Computed values

Calculations on substitutionally In-doped Zn2SnO4 (P4122) (12.5% of Zn sites, 3.1×10²¹ cm⁻³) (dopants: neutral and periodic, site neighbors: 4 O, lattice: undoped r2SCAN, site symmetry: 2, SOC: off) with TASK on r²SCAN geometries (remark: the same calculation in HSE06 missed its lab check; another form is close in energy, and other methods may prefer it; the Fermi level is uncertain) yield an EF − EV of 4.322 eV and an increase in the optical absorption threshold energy of 1.428 eV. With HSE06 on r²SCAN geometries, we obtain for BP (F-43m) with Te on 1.56% of the P sites (6.7×10²⁰ cm⁻³) (periodic array of neutral dopants, at the undoped r2SCAN lattice, no spin-orbit coupling) (remark: this method missed its lab check) an EF − EV of 2.109 eV, an optical effective mass of electrons m*_opt of 0.369 m₀ and an unscreened plasma frequency of 1.58 eV. Calculations on Re-substituted InGaZnO4 (R3m, 11.1% of the In sublattice, 1.4×10²¹ cm⁻³) (periodically doped crystal, Ga and Zn segregated by layer, neutral dopants, cell held at the pristine r2SCAN size and shape, no spin-orbit interaction) with LAK on r²SCAN geometries (remark: the same calculation in HSE06 missed its lab check) yield an EF − EV of 3.261 eV, an increase in the optical absorption threshold energy of 1.292 eV, an optical effective mass of electrons m*_opt of 0.497 m₀ and an unscreened plasma frequency of 1.95 eV. With HSE06 on r²SCAN geometries, we obtain for silicon-doped Ga2O3 in the α (R-3c) phase (Si on 3.12% of Ga sites, 1.3×10²¹ Si atoms per cm³) (periodic dopants in charge state q = 0, undoped lattice parameters from r2SCAN, w/o SOC) (remark: this method missed its lab check) an EF − EV of 5.756 eV, an optical effective mass of electrons m*_opt of 0.416 m₀ and an unscreened plasma frequency of 2.07 eV. With TASK on r²SCAN geometries, we obtain for bulk ZnO (P63mc) in which arsenic occupies 6.25% of the zinc positions (impurity density 2.6×10²¹ cm⁻³) (neutral dopants repeated periodically, r2SCAN lattice constants of the undoped host, site symmetry m (Cs), SOC neglected) (remark: the same calculation in HSE06 missed its lab check; the Fermi level is uncertain) an EF − EV of 3.612 eV and an increase in the optical absorption threshold energy of 1.781 eV. With TASK on r²SCAN geometries, we obtain for InN (P63mc) with Te on 1.39% of the N sites (4.5×10²⁰ cm⁻³) (periodic array of neutral dopants, at the undoped r2SCAN lattice, no spin-orbit coupling) (remark: the same calculation in HSE06 missed its lab check) an EF − EV of 1.746 eV, an increase in the optical absorption threshold energy of 1.267 eV, an optical effective mass of electrons m*_opt of 0.309 m₀ and an unscreened plasma frequency of 1.41 eV. With HSE06 on r²SCAN geometries, we obtain for anatase TiO2 (I41/amd) with H on 3.12% of the O sites (1.8×10²¹ cm⁻³) (periodic array of neutral dopants, at the undoped r2SCAN lattice, no spin-orbit coupling) (remark: this method missed its lab check; the Fermi level is uncertain) an EF − EV of 4.142 eV. Calculations on orthorhombic MgZnO2 (Pmc2₁) doped with Sb at 3.12% of the Zn sites, i.e. 6.6×10²⁰ Sb per cm³ (ordered alloy host, neutral periodic dopants, undoped r2SCAN lattice kept, Wyckoff site symmetry m, no SOC) with TASK on r²SCAN geometries (remark: the same calculation in HSE06 missed its lab check; another form is close in energy, and other methods may prefer it) yield an EF − EV of 4.463 eV, an increase in the optical absorption threshold energy of 0.691 eV, an optical effective mass of electrons m*_opt of 0.551 m₀ and an unscreened plasma frequency of 1.29 eV. With LAK on r²SCAN geometries, we obtain for Hf_Zn-doped Zn2SnO4 (P4122) at 3.12% Zn-site occupancy, 7.7×10²⁰ cm⁻³ (periodic supercell, dopant charge state q = 0, site next to 6 O, undoped r2SCAN cell parameters, SOC not included) (remark: the same calculation in HSE06 missed its lab check) an EF − EV of 3.575 eV, an increase in the optical absorption threshold energy of 1.304 eV, an optical effective mass of electrons m*_opt of 0.474 m₀ and an unscreened plasma frequency of 2.12 eV. With r²SCAN, we obtain for In2O3 (cubic, Ia-3) with a substitutional Br content of 4.8×10²⁰/cm³ (1.04% of O lattice sites) (periodic dopants in charge state q = 0, undoped lattice parameters from r2SCAN, w/o SOC) (remark: the same calculation in HSE06 missed its lab check) an EF − EV of 2.495 eV, an increase in the optical absorption threshold energy of 0.857 eV, an optical effective mass of electrons m*_opt of 0.330 m₀ and an unscreened plasma frequency of 1.41 eV. With r²SCAN, we obtain for hexagonal InN (P63mc) in which C substitutes for 1.39% of the In (dopant concentration 4.5×10²⁰ cm⁻³) (neutral dopants repeated periodically, r2SCAN lattice constants of the undoped host, site symmetry m (Cs), SOC neglected) (remark: the same calculation in HSE06 missed its lab check) an EF − EV of 1.295 eV, an increase in the optical absorption threshold energy of 1.330 eV, an optical effective mass of electrons m*_opt of 0.345 m₀ and an unscreened plasma frequency of 1.33 eV. Calculations on ZnSe (F-43m) with Br on 6.25% of the Se sites (1.4×10²¹ cm⁻³) (periodic array of neutral dopants, at the undoped r2SCAN lattice, no spin-orbit coupling) with TASK on r²SCAN geometries (remark: the same calculation in HSE06 missed its lab check; the sampled k-points may miss some valleys) yield an EF − EV of 3.990 eV, an increase in the optical absorption threshold energy of 1.315 eV, an optical effective mass of electrons m*_opt of 0.435 m₀ and an unscreened plasma frequency of 2.09 eV. With LAK on r²SCAN geometries, we obtain for InGaZnO4 (space group R3m) with 4% Ti substitution on the In sublattice (4.9×10²⁰ cm⁻³) (periodically doped crystal, Ga and Zn segregated by layer, neutral dopants, cell held at the pristine r2SCAN size and shape, no spin-orbit interaction) (remark: the same calculation in HSE06 missed its lab check) an EF − EV of 2.693 eV and an increase in the optical absorption threshold energy of 0.717 eV. With r²SCAN, we obtain for MgZnO2 (Pmc21) with 12.5% of the Mg sites occupied by Nb (2.6×10²¹ cm⁻³) (ordered alloy, periodically repeated neutral dopants, lattice constants fixed at the undoped r2SCAN values, no SOC) (remark: the same calculation in HSE06 missed its lab check) an EF − EV of 4.216 eV, an increase in the optical absorption threshold energy of 1.574 eV, an optical effective mass of electrons m*_opt of 0.619 m₀ and an unscreened plasma frequency of 2.43 eV. With HSE06 on r²SCAN geometries, we obtain for bulk BAs (F-43m) in which Te substitutes for 6.25% of the As (N_Te = 2.3×10²¹ cm⁻³) (periodic dopants in charge state q = 0, undoped lattice parameters from r2SCAN, w/o SOC) (remark: this method missed its lab check) an EF − EV of 2.163 eV, an optical effective mass of electrons m*_opt of 0.389 m₀ and an unscreened plasma frequency of 2.84 eV. With r²SCAN, we obtain for ZnTe (F-43m) with Al on 3.12% of the Zn sites (5.6×10²⁰ cm⁻³) (periodic array of neutral dopants, at the undoped r2SCAN+rVV10 lattice, no spin-orbit coupling) (remark: the same calculation in HSE06 missed its lab check; the sampled k-points may miss some valleys) an EF − EV of 2.416 eV, an increase in the optical absorption threshold energy of 0.610 eV, an optical effective mass of electrons m*_opt of 0.257 m₀ and an unscreened plasma frequency of 1.73 eV. With TASK on r²SCAN geometries, we obtain for the F-43m AlP host with silicon incorporated at 3.12% of the aluminum lattice positions (7.6×10²⁰ cm⁻³) (periodic dopants in charge state q = 0, undoped lattice parameters from r2SCAN, w/o SOC) (remark: the same calculation in HSE06 missed its lab check) an EF − EV of 2.767 eV, an optical effective mass of electrons m*_opt of 0.426 m₀ and an unscreened plasma frequency of 1.57 eV. With r²SCAN, we obtain for the F-43m AlP host with tellurium incorporated at 3.12% of the phosphorus lattice positions (7.6×10²⁰ cm⁻³) (periodic dopants in charge state q = 0, undoped lattice parameters from r2SCAN, w/o SOC) (remark: the same calculation in HSE06 missed its lab check; the Fermi level is uncertain) an EF − EV of 2.240 eV. With r²SCAN, we obtain for orthorhombic MgZnO2 (Pmc2₁) doped with Nb at 3.12% of the Mg sites, i.e. 6.6×10²⁰ Nb per cm³ (ordered alloy, periodically repeated neutral dopants, lattice constants fixed at the undoped r2SCAN values, no SOC) (remark: the same calculation in HSE06 missed its lab check) an EF − EV of 3.377 eV, an increase in the optical absorption threshold energy of 0.724 eV, an optical effective mass of electrons m*_opt of 0.443 m₀ and an unscreened plasma frequency of 1.44 eV. With r²SCAN, we obtain for bromine-doped cubic-phase ZnS (F-43m) (Br on 1.56% of S sites, 4.0×10²⁰ Br atoms per cm³) (periodic dopants in charge state q = 0, undoped lattice parameters from r2SCAN, w/o SOC) (remark: the same calculation in HSE06 missed its lab check) an EF − EV of 3.413 eV, an increase in the optical absorption threshold energy of 0.771 eV, an optical effective mass of electrons m*_opt of 0.362 m₀ and an unscreened plasma frequency of 1.23 eV. With HSE06 on r²SCAN geometries, we obtain for MgZnO2 (Pmc21) with 6.25% of the Mg sites occupied by Mo (1.3×10²¹ cm⁻³) (ordered alloy, periodic array of neutral dopants, at the undoped r2SCAN lattice, site symmetry 1, no spin-orbit coupling) (remark: this method missed its lab check; another form is close in energy, and other methods may prefer it) an EF − EV of 4.783 eV, an increase in the optical absorption threshold energy of 0.941 eV, an optical effective mass of electrons m*_opt of 0.511 m₀ and an unscreened plasma frequency of 1.89 eV.